First-principles data

formula, space group, theory, remark, energy of mixing from Fe and Ni in the Fm-3m structure [meV/atom]
L12 Fe3Ni, Pm-3m, rev-vdW-DF2, doubtful: it includes the strain energy of another functional's geometry, -1.516